Computed values

* gas-phase protolysis Mo((CH3)3CN)2Cl2 + HI → Mo((CH3)3CN)2ClI + HCl: ωB97M-V//ωB97X-D3(BJ) (remark: this method missed its lab check on transition metals' reaction enthalpies) reaction enthalpy at 298 K -6.1 kJ/mol, Gibbs energy of reaction at 100 °C and 1 bar -5.7 kJ/mol, Gibbs energy of reaction at 200 °C and 1 bar -5.5 kJ/mol, Gibbs energy of reaction at 300 °C and 1 bar -5.2 kJ/mol, Gibbs energy of reaction at 400 °C and 1 bar -4.8 kJ/mol
* a shorted capacitor of polar (Pca21) Hf0.5Zr0.5O2 (001) between N-ended TiN(111) electrodes, 8 cation planes thick, ordered alloy, rock-salt TiN strained to fit the film, abrupt single-domain model, polarization counted from cubic fluorite, with 1/2 O added and 1/2 H added for each outermost cation at its top interface, polarized away from the top interface, at the interface that the polarization points toward: r2SCAN+rVV10 (remark: not checked against measurements; an electrode reconstructed; the film reconstructed here) distance from the film's outermost cations to the electrode's first plane 2.17 Å, buckling of the electrode's first plane 0.14 Å, Bader charge of the nearer half of the electrode -2.98 e/nm², mean Bader charge of the film's outermost O -1.26 e, greatest height of the film's O beyond its outermost cations 0.57 Å
* amorphous In-Zn oxide (In:Zn = 1:3), O atom (bonded to 1 In and 3 Zn at 1.92 to 2.13 Å), defect-free, quenched sample 6: r2SCAN with semicore states (remark: such values missed their lab check; a learned potential made the glass; the sign means little, as η is near 1) quadrupole coupling C_Q of ¹⁷O 1.93 MHz
* additional O atom in a-Mo$_{36}$Si$_{18}$N$_{46}$, in one cell, at the most stable site, with nearby atoms Si 1.67, Mo 2.14, Mo 2.16, Mo 2.46 Å away: DFT-r2SCAN (remark: a most stable site has a host atom moved to another place, and a lower one may have been missed; a learned potential made the glass) Bader charge of O -1.44 e, rough partial volume of O 8.4 Å³, change in the cell's magnetic moment on adding O -0.41 μB, largest displacement of a host atom (one of N) 3.20 Å
* gas-phase dissociative ionization e⁻ + La(OH)(OEt)2 → La(OEt)2 + OH⁺ + 2 e⁻: PBE0-D3(BJ)//ωB97X-D3(BJ) (remark: not checked against measurements) thermochemical threshold energy at 0 K 17.90 eV
* vacancy-compensated Zr-doped AlN in the layered hexagonal phase, kept flat, with 6.25% Zr and 2.08% vacancies per cation site, pinned to the wurtzite polymorph's (0001) surface mesh, biaxial in-plane strain of -3%, cation disorder from a single Al$_{44}$Zr$_{3}$N$_{48}$ SQS: r2SCAN+rVV10 effective coordination number of Al 3.2, mean bond length of Al 1.771 Å, effective coordination number of Zr 3.8, mean bond length of Zr 1.980 Å, effective coordination number of N 3.1, mean bond length of N 1.780 Å
* Ir(CO)$_{3}$ adsorbed on Ir(111) with a precoverage of 6.2 CH$_{3}$C nm⁻², lateral cell area: 1.61 nm²: optB88-vdW//rev-vdW-DF2 (remark: the same calculation in rev-vdW-DF2 missed its lab check on clean surfaces; the clean surface's cell may differ in width) change in adsorption energy from the clean surface (positive if weaker) 0.70 eV
* amorphous 2:3:1 indium-gallium-zinc oxide, Ga atom (bonded to 4 O; 2.89 Å from the defect) at interstitial H (charge +1; as a hydroxyl; nearest metals Zn at 2.3 Å, Ga at 2.6 Å, In at 2.6 Å, In at 2.7 Å and Ga at 2.9 Å): DFT-r2SCAN (remark: not checked against measurements; a learned potential made the glass; without the cell's charged background, about 0.2 eV higher per unit of positive charge; with the core hole its sign may differ) initial-state Ga 1s binding-energy shift (relative to its element's mean in the defect-free film) 0.06 eV, initial-state Ga 1s binding-energy shift (relative to the same atom without the defect) 0.13 eV
* gas-phase oxidative addition Rh(C2H4)Cp + SiHCl3 → RhH(SiCl3)(C2H4)Cp: r2SCAN-D4//ωB97X-D3(BJ) (remark: the same calculation in ωB97M-V missed its lab check on activation energies) activation enthalpy at 298 K (from separated reactants, singlet path) -28.3 kJ/mol
* CH$_{3}$CHCH$_{2}$* dissociation to CH$_{3}$CHCH* + H* on the Ti$_{5}$Si$_{3}$(0001) surface exposing both Si and Ti: optB88-vdW//rev-vdW-DF2 (remark: the same calculation in rev-vdW-DF2 missed its lab check; the program warned about an electronic state) activation barrier from the adsorbed reactant 0.78 eV, energy of the transition state relative to the gas-phase reactant -1.03 eV
* Ti (P63/mmc), dissolved Ir: optB86b-vdW on r2SCAN geometries (remark: the same calculation in r2SCAN missed its lab check) equilibrium activation energy of diffusion as an interstitial, from its most stable site 1.83 eV
* antipolar o-phase of ZrO$_{2}$ with space group P 2_1/b 2_1/c 2_1/a (Pbca), film constrained in plane to the (101) net of the polar phase, biaxially strained by 0%, in its own energetically favored orientation: DFT-r2SCAN (remark: not checked against measurements) calculated band gap 4.31 eV